DFT results

## wadsleyite (Mg<sub>2</sub>SiO<sub>4</sub>), conduction electrons
r2SCAN + spin-orbit coupling results
300 K Seebeck coefficient when doped to 1e+18 carriers per cubic centimeter: -378 μV/K
300 K Seebeck coefficient when doped to 1e+19 carriers per cubic centimeter: -190 μV/K
300 K Seebeck coefficient when doped to 1e+20 carriers per cubic centimeter: -57 μV/K